We ran RPBE on an isolated Au adatom on Cu(100) under 3% biaxial compressive strain (remark: the same calculation in r2SCAN+rVV10 missed its lab check on metal adatoms) and found that its adatom adsorption energy, E_ads = E(slab+atom) − E(slab) − E(atom) is -2.697 eV. When an isolated hafnium adatom on TiN(111) with NH groups filling all nitrogen sites of the next growth layer is calculated with RPBE (remark: the same calculation in r2SCAN+rVV10 missed its lab check on metal adatoms; the adatom is metastable, as it's lower once it enters or rearranges the surface; it has partly or wholly broken a bond of the surface; an idealized termination), the adatom adsorption energy, E_ads = E(slab+atom) − E(slab) − E(atom) is -6.661 eV. We ran GGA-PBEsol on a single Pd atom adsorbed on monolayer MoSe2 (remark: the same calculation in r2SCAN+rVV10 missed its lab check on metal adatoms) and found that its adatom adsorption energy, E_ads = E(slab+atom) − E(slab) − E(atom) is -2.589 eV. When a lone O ad-atom on Ni(100) is calculated with r²SCAN+rVV10 (remark: not checked against measurements), the adatom adsorption energy, E_ads = E(slab+atom) − E(slab) − E(atom) is -5.891 eV.